Calculated properties

In₂Sb₂S₃Te₃ (space group No. 6) by DFT-LDA → density of states within about 0.2 eV of the Fermi level 0.238 states/eV per atom
RuCo2Ni (space group P-6m2) by DFT (r2SCAN) → density of states within about 0.2 eV of the Fermi level 0.981 states/eV per atom, mean Fermi velocity 3.153 10⁵ m/s, spin polarisation near the Fermi level -16.36 %, largest spin moment on one atom 1.943 μB
Ti₃Nb₂Ru₅ (space group No. 10) by optB88-vdW → density of states within about 0.2 eV of the Fermi level 0.753 states/eV per atom
AgSnBi (space group No. 107) by BLYP → density of states within about 0.2 eV of the Fermi level 0.476 states/eV per atom
ZnIn₈, slab model of the (100) surface, ~10 Å thick ({110} of the parent cubic lattice), outermost In replaced by Hg by DFT (PBEsol) → density of states within about 0.2 eV of the Fermi level 0.379 states/eV per atom
Li₃In₂ (space group No. 166), (10-11) surface plane, d_slab = 11.7 Å by DFT (r2SCAN) → density of states within about 0.2 eV of the Fermi level 0.291 states/eV per atom
Ir₃Al₄ (space group No. 166), (0001) surface plane, d_slab = 20.2 Å by mBEEF → density of states within about 0.2 eV of the Fermi level 0.437 states/eV per atom
CaAu₃Sn₃ (space group No. 11), (010) surface plane, d_slab = 9.4 Å by hybrid DFT (HSE06) → density of states within about 0.2 eV of the Fermi level 0.317 states/eV per atom
MgPd₅Ag₄ (space group No. 123) by r²SCAN+SOC → density of states within about 0.2 eV of the Fermi level 0.249 states/eV per atom
Ta5Ga3, (100) film, about 10 Å thick, with Ge for the outermost Ga by DFT (r2SCAN) → density of states within about 0.2 eV of the Fermi level 0.647 states/eV per atom
FeCo₆Pd (space group No. 156), (11-20) surface plane, d_slab = 3.8 Å by DFT (r2SCAN) → density of states within about 0.2 eV of the Fermi level 0.727 states/eV per atom, spin polarisation near the Fermi level -69.73 %, largest spin moment on one atom 3.183 μB
YAu (space group Cmcm), (100) surface, 11.1 Å film by r²SCAN+SOC → density of states within about 0.2 eV of the Fermi level 0.724 states/eV per atom
LiNbO3-type LiReO₃, (11-20) surface plane, d_slab = 7.6 Å by r²SCAN+rVV10 → density of states within about 0.2 eV of the Fermi level 0.338 states/eV per atom
ZrIr₂ (space group No. 141), (001) surface plane, d_slab = 12.3 Å by r²SCAN+SOC → density of states within about 0.2 eV of the Fermi level 0.772 states/eV per atom
AuInSn (space group No. 216), (110) surface plane, d_slab = 9.3 Å by DFT (r2SCAN) → density of states within about 0.2 eV of the Fermi level 0.290 states/eV per atom
GdCo₂B₂, slab model of the (101) surface, film thickness ~10 Å by DFT (r2SCAN) (remark: doubtful) → density of states within about 0.2 eV of the Fermi level 0.407 states/eV per atom, spin polarisation near the Fermi level -1.77 %, largest spin moment on one atom 7.164 μB
CrFe5Ni6 (space group C2/m), (100) surface, 6.1 Å film by DFT (r2SCAN) → density of states within about 0.2 eV of the Fermi level 0.923 states/eV per atom, spin polarisation near the Fermi level -44.17 %, largest spin moment on one atom 3.067 μB
RhPt₃ (space group No. 139), (100) surface plane, d_slab = 7.8 Å by DFT (PBEsol) → density of states within about 0.2 eV of the Fermi level 1.674 states/eV per atom
Zr₂C (space group No. 166), (11-20) surface plane, d_slab = 5.0 Å by hybrid DFT (HSE06) → density of states within about 0.2 eV of the Fermi level 0.683 states/eV per atom
Sc₄InC₂S (space group No. 187) by hybrid DFT (HSE06) → density of states within about 0.2 eV of the Fermi level 0.102 states/eV per atom
Ca₂YGa₆ (space group No. 191) by DFT (PBEsol) (remark: doubtful) → density of states within about 0.2 eV of the Fermi level 0.433 states/eV per atom
O3-NaTiS₂ (space group No. 166) by DFT (PBEsol) → density of states within about 0.2 eV of the Fermi level 0.617 states/eV per atom, mean Fermi velocity 3.153 10⁵ m/s
Mn3Pd7 (space group C2/m) by DFT (r2SCAN) (remark: not the ground state) → density of states within about 0.2 eV of the Fermi level 0.520 states/eV per atom, spin polarisation near the Fermi level -21.51 %, largest spin moment on one atom 4.136 μB
Co₂Pt₃Ni (space group No. 164), (0001) surface plane, d_slab = 6.4 Å by DFT (PBEsol) (remark: doubtful) → density of states within about 0.2 eV of the Fermi level 1.237 states/eV per atom, spin polarisation near the Fermi level -77.01 %